Formula  Case  Functional  Remark  Result
the gas-phase protolysis SiH2Cl2 + H2O2 → SiHCl2OOH + H2  -  ωB97X-D3(BJ)  -  activation entropy at 298 K and 1 bar relative to the separated reactants on the singlet surface -163.1 J/(mol K); zero-point energy of the singlet transition state relative to the separated reactants -6.2 kJ mol⁻¹
reaction Ti(CH3CH(CH2)CH3)Cl3* → Ti(CH3C(CH2)CH3)Cl3* + H* on Al-terminated γ-TiAl(110)  -  rev-vdW-DF2  further bonds break past the saddle  breaking C-H bond distance at the TS 1.49 Å; imaginary frequency of the transition state (magnitude, rigid slab) 490 cm⁻¹; net charge on the adsorbate at the saddle point (Bader partitioning) -1.49 e; ZPVE correction to the forward barrier height -0.13 eV
gaseous SbCl2  name: antimony dichloride  ωB97X-D3(BJ)  -  harmonic wavenumber of normal mode 1 of 3 in order of increasing frequency 132 cm⁻¹; harmonic wavenumber of normal mode 2 of 3 in order of increasing frequency 377 cm⁻¹; harmonic wavenumber of normal mode 3 of 3 in order of increasing frequency 396 cm⁻¹
addition channel of the gas-phase MoO2Br2 + H2 reaction leading to Mo(OH)2Br2  -  transition-state theory with Eckart tunneling on PBE0-D3(BJ)//ωB97X-D3(BJ)  not checked against measurements; needs a change of spin, so may be far slower; may be far slower at low pressure; a path in another spin may be far faster  log10 of the high-pressure rate constant k_∞ (cm³ molecule⁻¹ s⁻¹) on the singlet potential energy surface at T = 100 °C -37.6; log10 of the high-pressure rate constant k_∞ (cm³ molecule⁻¹ s⁻¹) on the singlet potential energy surface at T = 200 °C -33.3; log10 of the high-pressure rate constant k_∞ (cm³ molecule⁻¹ s⁻¹) on the singlet potential energy surface at T = 300 °C -29.9; log10 of the high-pressure rate constant k_∞ (cm³ molecule⁻¹ s⁻¹) on the singlet potential energy surface at T = 400 °C -27.4
the gas-phase reaction Si(nBu)Cl3 → SiCl3 + nBu  -  a collision-limit estimate on ωB97M(2)//PBE0-D3(BJ)  not checked against measurements  upper-bound log10 k(p→∞) at 200 °C, with k in s⁻¹ -22.8; upper-bound log10 k(p→∞) at 300 °C, with k in s⁻¹ -15.2; upper-bound log10 k(p→∞) at 400 °C, with k in s⁻¹ -9.9
gas-phase reaction of Al(CH3)3 with HN(CH3)2 to form Al(N(CH3)2)(CH3)2 by proton transfer and CH4 elimination  -  transition-state theory with Eckart tunneling on PBE0-D3(BJ)//ωB97X-D3(BJ)  the same calculation in ωB97M-V missed its lab check on rates  log10(k_∞/cm³ molecule⁻¹ s⁻¹) at 100 °C -14.9; log10(k_∞/cm³ molecule⁻¹ s⁻¹) at 200 °C -14.8; log10(k_∞/cm³ molecule⁻¹ s⁻¹) at 300 °C -14.7; log10(k_∞/cm³ molecule⁻¹ s⁻¹) at 400 °C -14.6
atomic N adsorbed on hydroxylated wurtzite ZnO(10-10), with 3.0 terminal OH, 3.0 bridging OH and 3.0 H2O per nm²  surface concentration 0.75E14 cm-2  ωB97M-V//r2SCAN+rVV10  not checked against measurements; at best metastable, as a reacted form is lower in r2SCAN+rVV10; a bond of the surface opens  adsorption energy E_ads (negative = exothermic) -0.81 eV; E_ad referenced to 0.5 N2 4.20 eV
m-hafnium oxide  C_O-V_O pair, lowest-energy configuration for each charge state  DD-r2SCAN  not checked against measurements  relaxation volume of the defect with charge 0 5.9 Å³; dE_f/dε for biaxial strain in the (001) plane, tension positive, q = 0 -41 meV/%; slope of defect formation energy vs. axial tensile strain, uniaxial stress in the [100] direction, q = 0 -44 meV/%
the reaction TaBr3* → TaBr2* + Br* on Al-terminated Al3Ta(110)  -  harmonic transition-state theory on optB88-vdW//rev-vdW-DF2  the same calculation in rev-vdW-DF2 missed its lab check on barriers  log10 k_fwd (s⁻¹) at 200 °C 9.6; log10 k_fwd (s⁻¹) at 300 °C 10.1; log10 k_fwd (s⁻¹) at 400 °C 10.5; 300 °C reverse rate constant per site at unit coverages, log10(k/s⁻¹) 8.8
splitting of adsorbed SiI2N(C(CH3)(NCH3))(CH3) into surface-bound SiI2 and N,N'-dimethylacetamidinate fragments on the CsCl-type RuSi(110) face terminated by both ruthenium and silicon  Me-amd: N,N'-dimethylacetamidinate  harmonic transition-state theory on RPBE//rev-vdW-DF2  further bonds break past the saddle  log10 k_fwd (s⁻¹) at 200 °C 6.5; log10 k_fwd (s⁻¹) at 300 °C 7.6; log10 k_fwd (s⁻¹) at 400 °C 8.3; 300 °C reverse rate constant per site at unit coverages, log10(k/s⁻¹) 10.9
amorphous phase of In-Ga-Zn-O with 5:1:3 cation stoichiometry  Zn atom (bonded to 5 O; to 6 O without the defect; 3.60 Å from the defect) at an O vacancy (charge +2; the missing O was bonded to 4 In; nearest metals In at 2.2 Å, In at 2.4 Å, In at 2.4 Å, In at 2.4 Å and Zn at 3.6 Å)  HSE06 on r2SCAN geometries  such values missed their lab check; a learned potential made the glass  ⁶⁷Zn NMR quadrupolar coupling parameter C_Q 7.8 MHz
α-AlF3(01-12) plus one AlF3 unit  ligand transfer F* + BCl3 → Cl* + BFCl2, which hands Cl to the added Al atom (originally bonded to 5 F), surface area of 1.92 nm² per cell  RPBE//r2SCAN+rVV10  r2SCAN+rVV10 missed its lab check on barriers; a higher saddle may lie on the way; much of the barrier may be the way back from a partly reacted state; the barrier may be largely the molecule's release from another site  energy barrier from the adsorbed state 0.58 eV; relative energy of the transition state, with the separated reactants as zero 0.75 eV; reverse reaction barrier with the products still adsorbed 0.83 eV; overall activation energy with desorption included, taken as the largest climb from any state to a later one 0.75 eV